First-principles data

When PdSi2S5 [Amm2] is calculated with optB86b-vdW, the interchain binding energy is 236 meV/Å.
When VO2(OH) [P212121, #19] is calculated with r²SCAN+rVV10, the interchain binding energy is 425 meV/Å and the interchain binding energy without dispersion correction is 301 meV/Å.
We ran r²SCAN+rVV10 on HgBO2 [P-1] and found that its interchain binding energy is 316 meV/Å.
We ran r²SCAN+D4 on paraelectric SbSI [Pnma] and found that its interchain binding energy is 241 meV/Å.
We ran r²SCAN+rVV10 on Pa2O3Cl4 [C2/m] and found that its interchain binding energy is 190 meV/Å.